DFT results

Task: estimate the DFT-r2SCAN result for CeGe7O16 (#1).
Answer: volume 16 A^3/atom

Task: estimate the DFT-r2SCAN result for Hf26N35 (#12).
Answer: volume 13 A^3/atom

Task: estimate the r2SCAN+U result for NaMn5Al4Si5O20(AsO4) (#120).
Answer: volume 10 A^3/atom

Task: estimate the r2SCAN+rVV10 result for AcVO4 (P21/c).
Answer: volume 15 A^3/atom

Task: estimate the PBE0 result for Ca18Mg5PtO24 (P-1).
Answer: volume 13 A^3/atom

Task: estimate the r2SCAN+rVV10 result for Gd3Si6N11 (#100).
Answer: volume 12 A^3/atom

Q: What does r2SCAN+rVV10 give for Hf4Nb4TlGe8Sb4Te4 (Cmmm)?
A: The volume is 22 A^3/atom.

Q: What does r2SCAN+rVV10 give for SnGe2Si2 (#5)?
A: The volume is 23 A^3/atom.

Q: What does HSEsol give for In3GaO6 (#148)?
A: The volume is 12 A^3/atom.

Q: What does DFT-r2SCAN give for Th2BeGa2Si3 (P63/mmc)?
A: The volume is 20 A^3/atom.

Q: What does DFT-r2SCAN give for Sr4Ag7S8 (P3m1)?
A: The volume is 23 A^3/atom.

Q: What does DFT-r2SCAN give for BaPt2Zn2 (#139)?
A: The volume is 21 A^3/atom.